The etch step HCl(g) → Cl (on 1 Si) + H (on 1 N) (HCl splitting its H-Cl bond, starting over Si and N) on bare β-Si3N4(10-10) (1.32 nm² cell) was studied in rev-vdW-DF2//r²SCAN+rVV10 (remark: not checked against measurements; other bonds change too), where its energy of the same dissociation (from the separated reactants to its lowest product found, which may be bonded otherwise than in the equation) equals -4.01 eV.